First-principles data

monoclinic ordered Cd0.6Zn0.4S0.2Te0.8 (space group Cm) / HISS / lowest optical phonon at the zone centre (negative if imaginary) 37.14 cm⁻¹
zincblende gallium antimonide / BLYP / volume 32.1 Å³/atom
tetragonal TiNb3C2N2 (space group I4/mmm) / PBEsol / density of states within about 0.2 eV of the Fermi level 0.394 states/eV per atom / shear modulus (Hill average) 198.2 GPa / Young's modulus (Hill average) 492.6 GPa / elastic constant C11 697.2 GPa / elastic constant C12 132.3 GPa / elastic constant C13 128.9 GPa
tetragonal Sr2ZnTe2F2 (space group P-4m2), +2.4% (100) biaxial strain / r2SCAN / energy relative to the unstrained cell 8.581 meV/atom / mean in-plane stress, positive in tension 2.307 GPa
tetragonal LaRu2Si2N (space group I4/mmm), -1.5% uniaxial deformation along [110] / PBEsol / density of states within about 0.2 eV of the Fermi level 0.317 states/eV per atom / energy relative to the unstrained cell 2.060 meV/atom / uniaxial stress, positive in tension -2.933 GPa
tetragonal TiRh4 (space group I4/m) / PET-MAD-S 1.6 (machine-learned potential) (remark: without LO-TO splitting) / top optical phonon 213 cm-1
orthorhombic CrMo2Ir6Zn3 (space group Cmmm) / PBEsol / bulk modulus 267 GPa
IrPd (space group P4/mmm) / N12 / lowest optical phonon at the zone centre (negative if imaginary) 168.1 cm⁻¹
hexagonal BaP (space group P-6m2) / PBEsol / volume 32.2 Å³/atom
rhombohedral BiFeO3 (space group R3c), -1% biaxial strain in the (10-10) plane / PBEsol+DMFT / theoretical band gap 2.81 eV
Sn4S5 (space group I4/m), +2.4% biaxial strain in the (110) plane / LDA / volume 24.4 Å³/atom
rhombohedral MgGa2TiO6 (space group R3) / r2SCAN (remark: without LO-TO splitting) / top optical phonon 703 cm-1